Compound; Space group; Theory; Result; observed
AlRb2HF4; P4/mmm; r2SCAN shifted to the HSE06 gap; "refractive index at 589 nm (across c) 1.42; refractive index at 589 nm (along c) 1.46"; -
PdBa2PH; P21/m; r2SCAN+rVV10 shifted to the HSE06 gap; "refractive index at 589 nm (along b) 3.54; refractive index at 589 nm (nearly perpendicular to the ab plane) 3.29; refractive index at 589 nm (at 5° from a) 3.63"; -
C28H26N4NiS4; P-1; r2SCAN+rVV10 shifted to the HSE06 gap; "refractive index at 589 nm (at 43° from b) 1.73; refractive index at 589 nm (at 51° from a) 1.85; refractive index at 589 nm (at 39° from a) 2.09"; -
MoSnBiO6; P42nm; r2SCAN+U shifted to the HSE06 gap; "refractive index at 589 nm (across c) 3.01; refractive index at 589 nm (along c) 2.76"; -
CsCuNiCl6; C2; r2SCAN+U+rVV10 shifted to the HSE06 gap; "refractive index at 589 nm (along b) 0.87; refractive index at 589 nm (at 36° from a) 1.66; refractive index at 589 nm (at 42° from c) 1.84"; -
PuY2Tl3Te6; C2/m; r2SCAN+rVV10 shifted to the HSE06 gap; "refractive index at 589 nm (at 37° from c) 3.18; refractive index at 589 nm (along b) 3.21; refractive index at 589 nm (at 20° from a) 3.25"; -
SnBa2Te2S2; P21/m; r2SCAN+rVV10 shifted to the HSE06 gap; "refractive index at 589 nm (along b) 2.56; refractive index at 589 nm (perpendicular to the bc plane) 2.68; refractive index at 589 nm (along c) 3.26"; -
CdRbSb; P63/mmc; r2SCAN+rVV10 shifted to the HSE06 gap; "refractive index at 589 nm (across c) 3.51; refractive index at 589 nm (along c) 2.64"; -
SrSb2Se4; Cmcm; r2SCAN+rVV10 shifted to the HSE06 gap; "refractive index at 589 nm (along a) 4.02; refractive index at 589 nm (along b) 4.43; refractive index at 589 nm (along c) 4.92"; -
TlRb2Cl3; Immm; r2SCAN shifted to the HSE06 gap+SOC; "refractive index at 589 nm (along a) 1.76; refractive index at 589 nm (along b) 1.80; refractive index at 589 nm (along c) 1.76"; -
Tc2SrO8; R-3; r2SCAN shifted to the HSE06 gap; "refractive index at 589 nm (across c) 2.08; refractive index at 589 nm (along c) 2.05"; -
Ca2MnCr2O8·2H2O; P-1; r2SCAN+U shifted to the HSE06 gap; "refractive index at 589 nm (at 53° from a) 1.98; refractive index at 589 nm (at 30° from b) 2.03; refractive index at 589 nm (at 38° from a) 2.18"; -
Ag3CsCl4; Cmmm; r2SCAN+rVV10 shifted to the HSE06 gap; "refractive index at 589 nm (along a) 2.00; refractive index at 589 nm (along b) 1.97; refractive index at 589 nm (along c) 1.75"; -
V2UAg2Se6; C2/m; r2SCAN shifted to the HSE06 gap; "refractive index at 589 nm (at 11° from a) 2.92; refractive index at 589 nm (along b) 2.89; refractive index at 589 nm (at 19° from c) 3.08"; -
CrO3; Amm2; r2SCAN+rVV10 shifted to the HSE06 gap; "refractive index at 589 nm (along a) 2.20; refractive index at 589 nm (along b) 2.46; refractive index at 589 nm (along c) 2.06"; CrO3 (Ama2): refractive index 1.634 (film, at 193 nm), refractive index 1.874 (film, at 564 nm)
lithiophorite (LiMn3Al2O12H6); -; r2SCAN+U+rVV10 shifted to the HSE06 gap; "refractive index at 589 nm (along c) 1.87; refractive index at 589 nm (perpendicular to the bc plane) 2.05; refractive index at 589 nm (along b) 2.14"; -